Relaxed structures from a DFT study of Ge on Al's site at the threading screw (c-type) dislocation in AlN (P63mc)

They can include metastable forms and reference structures, such as a clean host or a free molecule. Learned potentials proposed many of the starting structures, and made any amorphous part.

The defect in the dipole's cell (Al335GeN336, charge +1), relaxed in r2SCAN:
672
Lattice="17.0646 -18.8737 2.4891 20.2065 18.8737 -2.4891 0 0 9.9566" pbc="T T T"
N 26.644 11.682 -1.419
N 17.378 11.671 -1.333
N 15.849 14.325 -1.32
N 20.461 11.691 -1.208
N 23.553 11.692 -1.237
N 18.914 14.403 -1.103
N 22.009 14.402 -1.052
Al 14.231 9.883 -1.025
Al 26.671 9.881 -0.873
Al 15.802 7.219 -0.826
Al 17.355 9.879 -0.768
Al 15.803 12.534 -0.827
N 20.454 17.108 -0.799
Al 25.118 7.189 -0.742
Al 20.456 9.885 -0.655
Al 23.563 9.887 -0.691
Al 25.12 12.579 -0.677
Al 17.349 4.503 -0.557
Al 18.903 7.188 -0.648
Al 22.01 7.188 -0.62
Al 18.904 12.581 -0.626
Al 22.011 12.583 -0.576
Al 20.455 4.496 -0.464
Al 23.574 4.491 -0.515
Al 17.351 15.27 -0.517
Al 20.459 15.277 -0.392
Al 18.904 1.809 -0.23
Al 22.018 1.807 -0.217
N 4.913 4.508 -0.112
N 31.191 1.862 0.004
Al 23.52 -0.881 0.12
Al 1.803 0.887 0.085
Al 4.898 0.885 0.086
Al 35.961 0.885 0.136
N 7.98 4.616 0.092
Al 14.118 -0.922 0.197
Al 7.94 0.928 0.245
N 9.335 2.076 0.169
N 32.832 4.519 0.218
Al 26.564 -0.923 0.311
Al 32.767 0.94 0.272
N 9.597 7.208 0.399
Al 15.767 -3.578 0.493
Al 25.069 -3.592 0.533
Al 6.454 3.596 0.476
N 11.153 9.892 0.543
N 11.066 -4.499 0.598
N 11.159 4.506 0.584
N 29.788 -4.498 0.675
Al 11.065 1.499 0.669
N 29.711 4.499 0.693
Al 12.665 -3.526 0.822
Al 29.698 -1.504 0.76
Al 7.977 6.348 0.804
N 12.709 7.206 0.757
Al 26.594 -6.351 0.894
Al 31.314 3.535 0.91
Al 9.448 3.772 0.878
N 28.188 7.19 0.885
N 14.257 9.9 0.878
Al 28.071 -3.772 0.95
N 12.875 1.962 1.034
N 26.633 9.876 1.027
N 7.978 -4.485 1.053
N 31.507 -1.952 1.126
N 26.625 4.478 1.135
N 14.282 4.555 1.094
N 15.817 7.212 1.075
N 17.362 9.9 1.131
N 15.805 12.601 1.068
Al 11.131 -6.282 1.178
N 9.562 -1.733 1.22
Al 11.117 6.302 1.164
N 25.085 7.183 1.154
N 20.452 9.894 1.245
N 23.543 9.894 1.209
N 25.091 12.596 1.225
Al 9.573 -8.987 1.32
Al 29.74 -6.306 1.269
N 4.902 -4.476 1.343
N 28.208 1.717 1.304
N 17.347 4.474 1.342
Al 29.78 6.284 1.287
N 18.903 7.182 1.252
N 21.997 7.181 1.282
Al 12.672 8.994 1.316
N 18.905 12.606 1.273
N 21.998 12.601 1.324
N 20.445 4.471 1.437
N 23.547 4.471 1.389
N 17.35 15.311 1.374
Al 8.017 -6.298 1.55
Al 9.565 -3.616 1.508
N 6.429 -1.773 1.524
Al 28.222 8.982 1.468
Al 14.224 11.684 1.469
N 20.45 15.304 1.506
Al 31.348 -3.675 1.638
N 34.414 -1.748 1.631
N 15.77 1.749 1.578
N 25.073 1.767 1.582
Al 28.212 3.612 1.592
Al 12.704 3.681 1.555
Al 14.237 6.342 1.572
Al 26.664 6.296 1.643
Al 15.789 9.004 1.618
N 3.351 -1.769 1.665
N 18.882 1.768 1.671
N 21.988 1.768 1.684
Al 25.107 8.982 1.719
Al 17.343 11.686 1.745
Al 26.653 11.652 1.664
Al 15.772 14.384 1.732
Al 17.336 6.295 1.811
Al 18.896 8.987 1.798
Al 22.003 8.987 1.834
Al 23.557 11.682 1.84
Al 6.47 -3.608 1.913
Al 15.773 3.606 1.912
Al 20.446 6.291 1.913
Al 23.556 6.292 1.864
Al 20.45 11.684 1.868
N 17.303 -0.93 1.991
N 20.424 -0.924 1.985
N 23.526 -0.932 2.025
N 1.795 0.927 1.986
N 4.9 0.932 1.991
N 35.945 0.934 2.031
Al 25.11 3.607 1.972
Al 18.889 14.381 1.972
Al 22.004 14.378 2.025
Al 3.361 -3.6 2.072
N 14.095 -0.975 2.117
N 7.946 0.943 2.111
Al 18.884 3.6 2.075
Al 21.996 3.6 2.094
Al 7.884 -0.885 2.22
N 26.569 -0.949 2.177
Al 32.8 -0.934 2.248
Al 10.671 -0.714 2.201
Al 14.137 0.946 2.185
N 32.742 0.979 2.188
N 18.867 -14.374 2.328
N 18.871 -3.61 2.26
N 21.984 -3.612 2.283
Al 4.895 -0.909 2.332
Al 29.314 0.702 2.296
Al 17.315 0.91 2.335
Al 26.526 0.886 2.285
Al 20.444 17.07 2.272
N 15.744 -14.371 2.422
N 20.428 -6.294 2.44
N 15.752 -3.617 2.388
N 25.092 -3.622 2.439
Al 1.804 -0.907 2.373
Al 35.966 -0.904 2.375
Al 20.428 0.911 2.372
Al 23.523 0.912 2.367
N 10.977 1.003 2.433
N 6.472 3.624 2.382
N 17.314 -11.686 2.512
N 20.425 -11.678 2.482
N 18.873 -8.988 2.518
N 17.318 -6.297 2.491
N 23.541 -6.302 2.54
N 29.591 -1.027 2.539
N 23.522 -11.646 2.602
N 15.766 -8.998 2.631
N 21.979 -8.977 2.553
N 14.201 -11.671 2.692
N 25.097 -8.995 2.736
N 14.207 -6.337 2.689
N 12.636 -3.68 2.727
Al 15.739 -1.767 2.727
Al 18.865 -1.78 2.666
Al 21.968 -1.781 2.688
Al 3.353 1.784 2.671
N 9.552 3.701 2.737
N 8.023 6.33 2.704
N 26.638 -6.326 2.798
N 28.163 -3.71 2.81
Al 25.042 -1.784 2.819
Al 6.435 1.787 2.77
Al 34.392 1.775 2.785
N 31.283 3.68 2.815
Al 17.317 -15.292 2.873
Al 20.421 -15.294 2.851
N 12.641 -8.99 2.885
Al 20.421 -4.478 2.915
Al 14.212 -15.287 3.045
Al 18.875 -12.596 3.03
N 11.074 -11.676 2.998
Al 17.324 -4.478 2.967
Al 23.516 -4.487 3.003
Al 9.492 1.853 3.041
Al 4.907 4.486 2.964
Al 15.774 -12.592 3.134
Al 21.968 -12.588 3.077
Al 17.331 -9.897 3.143
Al 20.423 -9.888 3.106
Al 18.877 -7.184 3.07
Al 21.967 -7.18 3.099
N 11.083 -6.3 3.079
Al 28.082 -1.869 3.086
N 11.158 6.283 3.065
Al 23.508 -9.874 3.223
N 9.532 -8.989 3.218
Al 15.788 -7.202 3.192
N 29.774 -6.282 3.171
Al 14.24 -4.536 3.175
Al 7.975 4.524 3.223
N 29.734 6.3 3.189
N 12.708 8.979 3.216
Al 14.229 -9.885 3.325
Al 25.057 -7.205 3.281
Al 26.58 -4.528 3.271
Al 12.725 -1.957 3.314
Al 32.892 4.54 3.255
Al 12.672 -12.576 3.381
N 9.423 -3.722 3.378
Al 31.371 1.961 3.399
N 28.191 8.989 3.368
N 14.253 11.691 3.368
Al 26.629 -9.881 3.474
Al 12.678 -7.199 3.476
N 7.955 -6.329 3.45
N 31.291 -3.534 3.537
N 12.671 3.527 3.452
N 28.073 3.712 3.462
N 14.25 6.277 3.467
N 26.61 6.326 3.544
Al 9.563 7.191 3.47
N 15.806 8.984 3.517
Al 11.122 -9.892 3.624
Al 28.179 -7.194 3.582
N 25.081 8.993 3.619
Al 11.12 9.881 3.624
N 17.362 11.686 3.641
N 26.634 11.67 3.565
N 15.817 14.393 3.615
Al 11.1 -4.511 3.664
Al 29.697 -4.502 3.729
Al 11.074 4.498 3.682
N 17.349 6.271 3.71
N 18.905 8.978 3.697
N 21.998 8.983 3.735
N 23.548 11.698 3.741
Al 9.566 -7.207 3.836
N 6.427 -3.575 3.823
N 10.963 -1.37 3.797
N 15.788 3.565 3.803
Al 29.746 4.514 3.757
N 20.446 6.273 3.812
N 23.537 6.275 3.767
Al 12.663 7.19 3.847
N 20.455 11.691 3.77
N 29.609 1.35 3.893
N 25.077 3.569 3.882
N 18.908 14.398 3.875
N 22.009 14.404 3.926
N 3.338 -3.571 3.972
N 18.888 3.573 3.973
N 21.985 3.571 3.993
Al 28.216 7.205 3.955
Al 14.225 9.885 3.954
N 7.903 -0.866 4.067
N 14.127 0.868 4.099
N 26.549 0.852 4.14
Al 14.199 4.487 4.147
Al 26.662 9.878 4.109
Al 15.789 12.576 4.129
Al 7.967 -4.593 4.169
Al 9.286 -2.053 4.202
N 4.879 -0.875 4.232
N 32.774 -0.868 4.161
N 17.311 0.878 4.228
Al 26.613 4.59 4.248
Al 15.777 7.192 4.151
Al 25.092 7.217 4.237
Al 17.341 9.882 4.206
N 20.471 17.105 4.173
Al 31.124 -1.757 4.3
N 1.791 -0.877 4.271
N 35.948 -0.874 4.267
N 20.428 0.88 4.271
N 23.519 0.875 4.267
Al 12.458 1.764 4.253
Al 27.931 2.048 4.284
Al 18.887 7.187 4.327
Al 20.449 9.885 4.322
Al 23.553 9.896 4.288
Al 25.118 12.582 4.302
Al 4.901 -4.502 4.422
Al 17.315 4.494 4.418
Al 21.996 7.192 4.359
Al 18.9 12.578 4.352
Al 22.008 12.585 4.402
Al 20.435 4.497 4.513
Al 23.541 4.501 4.466
Al 17.352 15.265 4.458
N 15.807 -1.823 4.622
N 18.895 -1.81 4.565
N 22.006 -1.81 4.589
N 3.379 1.811 4.571
Al 15.708 1.803 4.597
Al 20.462 15.275 4.582
Al 3.347 -1.807 4.749
Al 6.432 -1.807 4.661
N 25.132 -1.812 4.722
Al 34.359 -1.8 4.65
N 6.517 1.81 4.672
Al 18.862 1.808 4.741
Al 25.064 1.809 4.715
N 34.447 1.828 4.681
N 17.311 -15.259 4.772
N 20.425 -15.26 4.752
N 20.444 -4.497 4.816
Al 21.975 1.81 4.767
N 14.192 -15.253 4.939
N 18.876 -12.577 4.93
N 17.333 -4.505 4.866
N 23.568 -4.502 4.907
N 9.699 1.859 4.898
N 4.939 4.5 4.866
N 15.76 -12.573 5.033
N 21.985 -12.569 4.978
N 17.329 -9.895 5.042
N 20.435 -9.882 5.007
N 18.884 -7.193 4.971
N 21.995 -7.186 5.001
N 28.262 -1.895 4.965
N 23.541 -9.873 5.122
N 15.788 -7.225 5.091
N 14.267 -4.613 5.07
N 12.913 -2.073 5.147
Al 17.347 -0.881 5.063
Al 20.44 -0.882 5.063
Al 23.544 -0.875 5.112
Al 1.822 0.887 5.064
Al 4.935 0.882 5.075
Al 35.997 0.888 5.101
N 8.058 4.517 5.114
Al 17.312 -17.088 5.176
N 14.21 -9.875 5.223
N 25.107 -7.198 5.18
N 26.679 -4.522 5.191
Al 14.306 -0.926 5.223
Al 26.707 -0.896 5.238
Al 8.129 0.923 5.175
N 31.555 2.079 5.234
N 32.912 4.621 5.15
N 12.65 -12.535 5.272
Al 18.887 -3.577 5.34
Al 32.955 0.937 5.296
Al 18.874 -14.393 5.406
N 26.666 -9.884 5.373
N 12.648 -7.204 5.378
Al 21.986 -3.578 5.359
N 9.611 7.198 5.368
Al 15.772 -14.391 5.502
N 11.09 -9.887 5.525
N 28.229 -7.199 5.484
Al 20.431 -6.277 5.519
Al 15.791 -3.594 5.454
Al 25.068 -3.564 5.532
Al 6.478 3.58 5.471
N 11.155 9.89 5.523
Al 17.332 -11.695 5.59
Al 20.425 -11.688 5.56
Al 18.881 -8.985 5.596
Al 21.973 -8.977 5.634
Al 17.339 -6.285 5.565
Al 23.528 -6.282 5.624
N 11.088 -4.501 5.563
N 29.765 -4.49 5.649
Al 11.183 -1.498 5.648
N 11.179 4.503 5.575
Al 23.511 -11.672 5.69
Al 15.796 -9 5.711
N 9.537 -7.199 5.737
Al 29.829 1.517 5.742
N 29.731 4.501 5.658
N 12.705 7.193 5.743
Al 14.236 -11.671 5.765
Al 25.075 -8.993 5.815
Al 14.267 -6.346 5.783
Al 9.58 3.528 5.8
Al 8.017 6.293 5.775
Al 26.629 -6.324 5.878
Al 12.799 -3.77 5.857
Ge 28.173 -3.525 5.863
Al 31.45 3.782 5.942
N 28.187 7.207 5.856
N 14.258 9.887 5.852
Al 12.678 -8.992 5.963
N 9.374 -1.958 6.014
N 14.269 4.487 6.03
N 15.81 7.19 6.047
N 26.643 9.9 6.009
N 15.842 12.546 6.029
Al 11.124 -11.677 6.083
Al 11.129 -6.3 6.143
N 7.965 -4.55 6.074
N 28.014 1.96 6.096
N 25.08 7.209 6.138
N 17.368 9.876 6.105
N 31.277 -1.726 6.243
N 12.684 1.738 6.194
N 26.611 4.551 6.152
Al 11.114 6.283 6.154
N 18.905 7.176 6.229
N 20.455 9.891 6.224
N 23.544 9.903 6.189
N 25.104 12.608 6.201
Al 9.573 -8.99 6.295
Al 29.724 -6.304 6.263
N 4.9 -4.469 6.322
N 17.347 4.476 6.32
Al 29.779 6.305 6.254
N 21.998 7.182 6.26
Al 12.674 8.984 6.295
N 18.917 12.595 6.253
N 22.007 12.603 6.302
N 20.45 4.47 6.415
N 23.547 4.47 6.366
Al 28.229 8.998 6.447
Al 14.241 11.667 6.441
N 17.383 15.298 6.367
Al 9.543 -3.678 6.535
N 15.819 1.776 6.501
Al 12.682 3.617 6.484
Al 14.231 6.298 6.526
N 20.471 15.303 6.482
Al 8.011 -6.339 6.552
Al 31.323 -3.586 6.568
N 3.368 -1.765 6.65
N 34.457 -1.776 6.555
N 6.478 -1.745 6.557
N 25.117 1.745 6.611
N 18.899 1.77 6.643
Al 28.187 3.684 6.62
Al 26.659 6.343 6.645
Al 15.789 8.986 6.591
Al 26.677 11.687 6.642
N 22.006 1.766 6.669
Al 25.111 9.004 6.702
Al 17.365 11.652 6.722
Al 15.855 14.281 6.733
Al 17.338 6.294 6.789
Al 23.559 6.294 6.843
Al 18.903 8.977 6.776
Al 22.008 8.988 6.813
Al 20.462 11.68 6.848
Al 23.568 11.691 6.819
Al 6.476 -3.603 6.892
Al 15.779 3.61 6.89
Al 20.45 6.289 6.891
N 17.348 -0.929 6.969
N 20.453 -0.924 6.964
N 23.574 -0.931 7.007
N 1.821 0.926 6.964
N 4.944 0.933 6.97
N 35.988 0.933 7.007
Al 25.116 3.607 6.952
Al 18.92 14.37 6.953
Al 22.023 14.379 7.003
N 17.329 -17.059 7.075
Al 3.365 -3.597 7.054
N 14.302 -0.939 7.088
N 8.153 0.979 7.095
Al 18.891 3.601 7.05
Al 22.003 3.599 7.076
N 18.888 -3.61 7.24
N 26.779 -0.967 7.154
Al 8.112 -0.944 7.164
Al 11.576 0.719 7.177
Al 14.364 0.887 7.196
N 32.943 0.942 7.162
Al 26.748 0.959 7.235
N 18.882 -14.374 7.307
N 22.001 -3.612 7.258
Al 4.933 -0.907 7.315
Al 33.035 -0.874 7.278
Al 36.006 -0.907 7.347
Al 30.277 -0.674 7.3
Al 17.354 0.912 7.31
Al 20.483 17.068 7.257
N 15.77 -14.362 7.401
N 20.438 -6.296 7.419
N 15.776 -3.619 7.36
N 25.115 -3.614 7.42
N 11.273 -0.997 7.41
Al 1.823 -0.907 7.351
Al 20.448 0.911 7.351
Al 23.563 0.912 7.354
N 6.494 3.62 7.366
N 17.327 -11.681 7.49
N 20.438 -11.682 7.461
N 18.881 -8.989 7.496
N 21.99 -8.985 7.533
N 17.329 -6.299 7.466
N 23.551 -6.298 7.522
N 29.91 1.026 7.512
N 23.547 -11.675 7.586
N 15.777 -8.988 7.61
Al 18.894 -1.78 7.648
Al 3.379 1.784 7.645
N 14.226 -11.639 7.664
N 25.104 -8.999 7.711
N 14.224 -6.323 7.683
N 12.694 -3.695 7.716
Al 15.812 -1.784 7.748
Al 21.998 -1.781 7.664
Al 6.506 1.769 7.705
N 9.61 3.682 7.705
N 8.037 6.338 7.667
Al 20.437 -15.295 7.829
N 26.658 -6.33 7.76
N 28.202 -3.643 7.757
Al 25.127 -1.759 7.762
Al 34.464 1.794 7.805
N 31.345 3.709 7.8
Al 17.334 -15.29 7.852
N 12.646 -8.979 7.863
Al 17.339 -4.483 7.942
Al 20.434 -4.479 7.894
Al 4.918 4.478 7.945
Al 14.237 -15.269 8.005
Al 18.884 -12.595 8.009
N 11.088 -11.662 7.986
Al 18.884 -7.185 8.049
N 11.088 -6.275 8.044
Al 23.53 -4.479 7.989
Al 12.754 -1.85 8.02
Al 15.786 -12.582 8.108
Al 21.981 -12.596 8.059
Al 17.338 -9.893 8.122
Al 20.43 -9.891 8.085
Al 21.977 -7.183 8.079
Al 31.405 1.876 8.107
N 11.163 6.302 8.056
Al 23.522 -9.89 8.199
N 9.537 -8.969 8.196
Al 15.8 -7.196 8.179
N 29.774 -6.287 8.159
Al 14.27 -4.52 8.202
Al 26.594 -4.536 8.236
Al 8.004 4.536 8.152
N 29.739 6.281 8.154
N 12.711 8.988 8.194
Al 14.241 -9.865 8.305
Al 25.068 -7.207 8.255
Al 9.521 1.958 8.292
Al 32.923 4.533 8.284
N 28.195 8.979 8.347
N 14.267 11.676 8.341
Al 12.713 -12.52 8.367
Al 12.682 -7.187 8.449
N 7.996 -6.27 8.447
N 31.452 -3.713 8.433
N 9.575 -3.521 8.432
Al 28.149 -1.902 8.359
N 12.825 3.726 8.354
N 14.291 6.331 8.427
Al 26.632 -9.892 8.451
N 28.225 3.522 8.517
N 26.65 6.272 8.54
Al 9.565 7.194 8.453
N 15.821 8.996 8.492
Al 11.125 -9.876 8.605
Al 28.182 -7.198 8.574
Al 11.146 4.51 8.641
N 25.096 8.979 8.599
Al 11.12 9.879 8.601
Al 11.172 -4.494 8.661
Al 29.797 -4.512 8.742
N 17.364 6.279 8.692
N 23.552 6.267 8.742
N 18.916 8.974 8.677
N 22.005 8.979 8.713
Al 9.584 -7.186 8.827
N 6.459 -3.56 8.783
N 11.285 1.376 8.774
N 15.821 3.578 8.8
N 25.11 3.558 8.843
Al 29.819 4.502 8.755
N 20.459 6.271 8.791
Al 12.68 7.203 8.813
N 29.922 -1.373 8.862
N 18.912 3.573 8.95
Al 28.233 7.191 8.944
N 3.36 -3.57 8.952
N 14.346 0.87 9.044
N 22.009 3.57 8.974
Al 8.048 -4.485 9.127
N 8.12 -0.862 9.079
N 32.981 -0.871 9.118
Al 14.281 4.593 9.146
Al 9.785 -1.764 9.237
N 1.822 -0.877 9.249
N 4.937 -0.873 9.207
N 36.005 -0.874 9.245
N 17.37 0.879 9.209
N 20.461 0.88 9.249
N 23.58 0.874 9.246
N 26.77 0.858 9.15
Al 12.961 2.056 9.179
Al 26.693 4.486 9.208
Al 31.605 -2.05 9.272
Al 28.44 1.765 9.31
Al 4.934 -4.49 9.397
N 18.869 -1.807 9.548
N 3.351 1.813 9.544
Al 6.539 -1.8 9.577
N 15.73 -1.807 9.65
N 21.984 -1.811 9.563
N 6.44 1.827 9.601
Al 15.817 1.809 9.638
Al 25.176 1.801 9.634
N 20.438 -15.261 9.729
Al 3.387 -1.804 9.72
N 25.074 -1.825 9.655
Al 34.467 -1.809 9.693
N 34.371 1.813 9.706
N 17.324 -15.259 9.752
N 17.308 -4.497 9.844
N 20.43 -4.496 9.794
N 14.214 -15.249 9.91
N 18.878 -12.574 9.909
N 18.873 -7.189 9.95
N 23.543 -4.507 9.888
N 12.547 -1.855 9.877
N 15.765 -12.566 10.009
N 21.989 -12.575 9.958
N 17.322 -9.884 10.022
N 20.431 -9.883 9.986
N 21.984 -7.189 9.978
Al 20.425 -0.882 10.041
N 23.536 -9.881 10.096
N 15.764 -7.194 10.076
N 26.609 -4.612 10.121
N 14.188 -4.513 10.093
Al 17.311 -0.879 10.052
Al 17.338 -17.087 10.158
N 14.208 -9.869 10.204
N 25.085 -7.228 10.152
N 27.967 -2.077 10.192
N 12.666 -12.542 10.266
N 12.635 -7.194 10.348
Al 18.871 -3.576 10.317
Al 21.973 -3.578 10.339
Al 18.883 -14.392 10.384
N 26.664 -9.886 10.352
Al 15.785 -14.383 10.476
Al 20.427 -11.689 10.538
N 11.089 -9.885 10.502
N 28.22 -7.203 10.474
Al 17.327 -6.276 10.548
Al 20.423 -6.276 10.497
Al 17.333 -11.688 10.568
Al 18.878 -8.982 10.574
Al 21.97 -8.979 10.609
Al 23.519 -6.288 10.595
Al 23.516 -11.676 10.659
Al 15.786 -8.982 10.691
N 9.54 -7.192 10.724
Al 14.243 -11.665 10.752
Al 25.066 -9.006 10.792
Al 14.226 -6.292 10.755
Al 12.675 -8.982 10.942
Al 11.126 -11.678 11.056
N 17.301 -17.062 12.058
